Simulation summary

[rev-vdW-DF2] hydroxylated (101) face of α-cristobalite SiO₂ with 4.9 OH nm⁻² present as single silanols, band of the C-H stretch of CH2 bonded to C and N (the 3rd highest in wavenumber of 3 such; 2 modes per cell) at the reacting site after the step O-H* + SiMe3(NC4H8) → O-SiMe2(NC4H8)* + CH4, 1.6 nm² surface cell (remark: not checked against measurements; the product may have lower forms): IIR per cell (E ⊥ surface) = 37 km/mol
[ωB97M-V/C-PCM//B3LYP-D4] aqueous cleavage of the Zn-O bond of Zn(OH)(H2O)2-OSn(OH)3 (a cluster model of an oxide of In, Ga, Zn or Sn, such as IGZO or ITO) by F⁻, microsolvated by 3 extra waters, 1 mol/L etchant, metal binds the entering ligand first (remark: this method missed its lab check; includes the metal's uptake of water; the metal may hold too few waters; forms with a further bridge, which can be much lower, were left out): complexation free energy at 25 °C (reactant complex minus separated reactants) = -100.9 kJ/mol, ΔG_TS1 relative to the sum of the isolated reactants (Zn–F bond making, T = 25 °C) = -86.8 kJ/mol
[r²SCAN+rVV10] otherwise H-covered Si0.25Ge0.75(001)-2×1, band of the rock of BH2 bonded to two Si (mixed with the twist of BH2 bonded to two Si; one mode per cell) at the reacting site after the step B2H6(g) → BH3* + BH3(g) (at the two atoms of one dimer (bare Si and bare Si)), 2.5 nm² cell (remark: the product may have lower forms): harmonic vibrational wavenumber ν̃ = 579 1/cm, harmonic frequency with H replaced by D = 470 1/cm
[transition-state theory on HSE06-D3(BJ)//r²SCAN+rVV10] amorphous Si3N4 with 4.3 NH2 and 4.3 NH per nm², etch step (*N)3SiF + HF(g) + HF(g) → (*N)2SiF2 + *NH + HF(g) (HF breaking the Si-N back bond, with a second HF as the proton's relay), at the Si that starts bonded to F at 1.60, N at 1.73, N at 1.76 and N at 1.78 Å, whose 1.78 Å bond breaks, 1.16 nm² cell (remark: r2SCAN+rVV10 missed its lab check on barriers; a higher saddle may lie on the way; a proton is already shared or passed in the adsorbed state; its edge-sharing tetrahedra may be unusually reactive; one patch of a glass that a learned potential made; one site of one small amorphous model; the surface is metastable, as it has a lower form): log10 of the rate constant in s⁻¹ for reaction from the adsorbed state at 25 °C = -2.4, log10 of the rate constant in s⁻¹ for reaction from the adsorbed state at 250 °C = 4.1, log10 of the rate constant in s⁻¹ for reaction from the adsorbed state at 600 °C = 7.6
[r²SCAN molecular dynamics] fluorinated (-111) surface of monoclinic HfO₂ with 18.3 fluorine atoms per square nanometer, one impact of a neutral 25 eV Xe atom, incidence along the surface normal, impact parameter 1.14 Å with respect to F at height 1.0 Å and 1.30 Å with respect to Hf at depth 0.5 Å, surface temperature 0 K, depth counted downward from the top host atom (remark: the total energy wasn't well conserved; one trajectory, not a mean): projectile kinetic energy at 66.1 fs = 6.04 eV, projectile kinetic energy at 90.1 fs = 2.87 eV, projectile kinetic energy at 165.1 fs = 2.70 eV, projectile kinetic energy at 222.1 fs = 3.80 eV, projectile kinetic energy at 249.1 fs = 4.02 eV, projectile kinetic energy at 303.1 fs = 4.08 eV
[r²SCAN] polar orthorhombic (Pca21) HfO2 with Y on 6.25% of the cation sites and compensating vacancies on 1.56% of the O sites, (111) film at -2% biaxial strain, one quasi-random Hf30Y2O63 cell, uniform polarization reversal with the polar and spacer layers swapping roles (remark: the same calculation in r2SCAN+rVV10 missed its lab check; real films switch at far lower fields): homogeneous-switching coercive field from the path's steepest slope, forward = 11.2 MV/cm, intrinsic coercive field from the maximum slope of the switching path, backward = 10.1 MV/cm
[r²SCAN molecular dynamics] ordered In₀.₅Ga₀.₅As, primary knock-on gallium atom, CuAu-ordered zinc-blende lattice, recoiling atom coordinated by 4 As, 144-atom supercell at 0 K, launched along [0.33 -1 -0.5] (25° from the nearest bonded neighbour), 1.0 Å impact parameter on the As atom 2.3 Å ahead, one trajectory, recoil energy 11.9 eV: time of maximum potential energy = 191.7 fs, distance of the primary knock-on atom (PKA) from its initial position when the potential energy is highest = 2.62 angstrom, minimum As–As distance reached in the cell = 2.29 angstrom, minimum As–Ga distance reached in the cell = 1.80 angstrom, minimum As–In distance reached in the cell = 2.37 angstrom, minimum Ga–Ga distance reached in the cell = 2.33 angstrom
[HSE] O interstitial near the amorphous HfO₂/amorphous Al₂O₃ interface, d = 3.2 Å from interface 2 (a-HfO₂ side), Al_1Hf_1O_1 neighbour shell at q = +2, Al_1Hf_2 at q = -2 (remark: one site in one model; the glass itself may hold the carrier; includes a wider rearrangement of the stack; not converged with the cell's size; its depth differs with its charge; this method missed its lab check): +2/+1 CTL referenced to the VBM of amorphous HfO₂ = 0.60 eV, energy from the +2/+1 transition level up to the amorphous HfO₂ CBM = 4.95 eV, +2/+1 CTL referenced to the VBM of amorphous Al₂O₃ = 0.34 eV, energy from the +2/+1 transition level up to the amorphous Al₂O₃ CBM = 5.09 eV
[r²SCAN] SrO (strontium monoxide) [Fm-3m], (110) cleavage, stepped cut, 5.16 × 7.30 Å cell (remark: not checked against measurements): ideal work of separation to form two relaxed surfaces in the most favorable configuration found with r2SCAN = 1.963 J m⁻²
[ωB97M-V//r²SCAN+rVV10] SnF4(001), ligand transfer F* + BCl3 → Cl* + BFCl2, which hands Cl to a top Sn atom (originally bonded to 6 F; already with 1 Cl in place of as many F), 1.65 nm² cell (remark: r2SCAN+rVV10 missed its lab check on barriers; the product has a lower form): overall barrier height with desorption, max(Ej − Ei) for state j after state i = 1.33 eV
[HSE] cassiterite (tin(IV) oxide), pair made of N at the O position and N at the O position, charge -1, spin 1/2, about Cs symmetry, nucleus: Sn with 5 O at 2.05 to 2.08 Å and 1 N at 2.11 Å, 2.11 Å from the atom with the most spin, mean of 2 alike (remark: the isotropic part lacks core polarization): tin-119 hyperfine tensor eigenvalue with the smallest absolute value = 333 MHz, intermediate-magnitude principal component of the tin-119 hyperfine interaction = 333 MHz, tin-119 hyperfine tensor eigenvalue with the largest absolute value = 363 MHz
[harmonic transition-state theory on rev-vdW-DF2] the reaction IrCl3* → IrCl2* + Cl* on Si-terminated IrSi(011) (axes b < a < c) precovered with 3.8 N(CH3)2 per nm², 1.57 nm² cell (remark: this method missed its lab check on clean surfaces' barriers; the layer rearranges into a higher form than its reference, and a lower one may exist; an adsorbed state may be short-lived; it may split as it lands; the saddle has no imaginary mode on a rigid slab; an earlier saddle may be higher; may be too fast, as any rise to the separated fragments isn't counted): lg(k_fwd/s⁻¹) at 200 °C = 11.2, lg(k_fwd/s⁻¹) at 300 °C = 11.3, lg(k_fwd/s⁻¹) at 400 °C = 11.5
[r²SCAN+rVV10 on r²SCAN geometries] one Rh atom inserted into an a-C:H network containing 36% hydrogen, Fermi level in the centre of the gap (remark: not checked against measurements; the glass is a bond-switching model): energetically favoured charge state = 0.00 e
[r²SCAN+rVV10] (0001)-oriented wurtzite Ga₀.₆₇Sc₀.₃₃N between short-circuited ruthenium-terminated RuAl(001) electrodes, 8 cation layers, chemically ordered alloy with zigzag chains of the minority cation, CsCl-structured RuAl strained to fit the film, single ferroelectric domain (remark: not checked against measurements): average out-of-plane polar displacement of cations relative to anions in the bulk = 0.58 angstrom
[r²SCAN+rVV10] Sc-doped monoclinic ZrO₂ (P21/c) with Sc on 12.5% of cation sites and charge-compensating vacancies on 3.12% of O sites, Zr₂₈Sc₄O₆₂ SQS supercell, one configuration, matched to the polar phase's (001) plane at +2% biaxial strain, own lowest-energy orientation (remark: not checked against measurements; the polar phase is strongly distorted): energy above the polar Pca2_1 film = -60.7 meV per formula unit
[r²SCAN] layered hexagonal (held flat) AlN with Mg on 16.7% of the cation sites and Hf on 16.7% of the cation sites, clamped to the wurtzite phase's (0001) plane at 0% biaxial strain, one quasi-random Al32Mg8Hf8N48 cell (remark: not checked against measurements): unit-cell edge length a = 3.239 angstrom, unit-cell dimension along the c axis = 4.529 angstrom